Calculated properties

Pb5Ba3Li2 (Immm) | r2SCAN | ρ 7.08 g/cm3 | energy relative to the most stable decomposition products 85 meV/atom | cohesive energy per atom 2.88 eV per atom | total density of states (TDOS) at E_F 0.21 per eV per atom
In2RuLi (Fm-3m) | r²SCAN+rVV10 | ρ 8.40 g/cm3 | energy relative to the most stable decomposition products 48 meV/atom | cohesive energy per atom 3.61 eV per atom | total density of states (TDOS) at E_F 0.48 per eV per atom